DFT results

Within rev-vdW-DF2, InOCl2 in C2/m is found to have a net magnetization of 0.00 μB per atom.

Within r2SCAN+rVV10, KCu2Se2 in I4/mmm is found to have a net magnetization of 0.00 μB per atom.

RbH in Cmcm was studied in r²SCAN, where its net magnetization equals 0.00 μB per atom.

ZrNb7 in R-3m was studied in r²SCAN, where its net magnetization equals 0.00 μB per atom.

Within r²SCAN, MgZnO2 in I4_1/amd is found to have a net magnetization of 0.00 μB per atom.

BaZnSiO4 in I-4 was studied in r²SCAN, where its net magnetization equals 0.00 μB per atom.

delta-TaN in Fm-3m was studied in r²SCAN, where its net magnetization equals 0.00 μB per atom.

Within r²SCAN, Y2N in R-3m is found to have a net magnetization of 0.00 μB per atom.